First-principles data

## an extra Ru atom in amorphous GeSe, charge -1, mean over cells' lowest sites
r2SCAN meta-GGA results
remark: this method missed its lab check; a learned potential made the glass; charge or spin leaves the guest in some cells; an electronic state is unsure
NN distance around Ru: 2.38 Å